PBEsol gives Cu substituting for Zn in Y3Zn (P4/mmm) (1 in 8) a density of electronic states g(E) within roughly 0.4 eV on either side of the Fermi level of 1.238 states/eV per atom.
r2SCAN predicts that a neutral La vacancy (V_La) in LaTiO3 (P-1) (cell size N_atoms = 30) has an average outward relaxation of the first-neighbor shell around the defect of 0.143 Å and a maximum host-atom displacement Δr_max of 0.300 Å.
r2SCANh predicts that InGaAsP (P1) has a ΔE_mix vs. Cmmm InGaP2 and Cmmm InGaAs2 of 3.811 meV/atom.
PBEsol gives Hf2PdAu3 (P4mm) an atomic volume of 17.5 Å³ per atom.
r2SCAN gives Au substituting for Ag (Au_Ag) in TiMo5IrAg (Pmm2) (substituted fraction x = 1/4) a length of lattice vector a of 5.002 Å, a b lattice parameter of 5.018 Å, a unit-cell edge length c of 4.980 Å, a mean dopant-site bond length (CN = 12) of 2.816 Å and a ΔV_atom/V_atom of 0.042 %.
PBEsol gives a (110)-oriented surface of Pt2Pd (I4/mmm) (7.8 Å thick film) a density of electronic states g(E) within roughly 0.2 eV on either side of the Fermi level of 1.796 states/eV per atom.
r2SCAN gives La2Ir3NiP4 (P-4m2) a density of electronic states g(E) within roughly 0.4 eV on either side of the Fermi level of 0.526 states/eV per atom.
PBEsol predicts that La2Au4Ga3Si (P-4m2) has a density of electronic states g(E) within roughly 0.4 eV on either side of the Fermi level of 0.501 states/eV per atom.